Compound  Method  Remark  Adsorption energy referenced to the isolated gas-phase atom (negative if bound) [eV]
lone W adatom on the Mo-alloyed Ta(110) surface, with Mo in 25% of top-layer sites  RPBE  the same calculation in r2SCAN+rVV10 missed its lab check on metal adatoms; the added element's arrangement is assumed  -6.255